DFT results

Crystal & Case & Functional & Remark & Segregation energy at the most stable site, relative to a substitutional site in bulk Ru (negative = favorable segregation) [eV] \\
\hline
S at the [1-210](10-13) STGB in hcp Ru (tilt axis [1-210], boundary plane (10-13)) & A = 0.67 nm² per solute & RPBE & the same calculation in r2SCAN missed its lab check & -1.25 \\